Calculated properties

TS for inward diffusion of H into FM Co(0001), H coverage 10.5 nm⁻² (5 per cell), least strongly bound atom between its lowest-energy surface and subsurface (depth ≤ 2.15 Å) sites, others stay on the surface | rev-vdW-DF2 | vertical position of H above the clean surface's outermost atoms -0.18 angstrom | H–Co nearest-neighbour distance 1.55 angstrom | minimum separation between this H and the remaining H adatoms 2.77 angstrom | net charge on hydrogen (Bader partitioning) -0.28 e | change in slab magnetic moment Δμ -1.5 μ_B
Al/Ru-terminated RuAl(110) with H in a subsurface interstitial position, hydrogen overlayer of 10.5 atoms/nm² (8 per cell), most loosely bound atom at its most stable interstitial site within a depth of 2.15 Å, others left adsorbed | rev-vdW-DF2 | vertical position of H above the clean surface's outermost atoms -1.36 angstrom | H–Ru nearest-neighbour distance 1.65 angstrom | H–Al nearest-neighbour distance 1.89 angstrom | minimum separation between this H and the remaining H adatoms 3.06 angstrom | net charge on hydrogen (Bader partitioning) -0.45 e